Calculated properties

Calculations on orthorhombic Zr₃AlN (010) grown on thortveitite-type In₂Si₂O₇ (010) with r²SCAN+rVV10 yield a shortest interfacial contact distance of 2.22 Å and an interface dipole (ID) of 0.55 eV.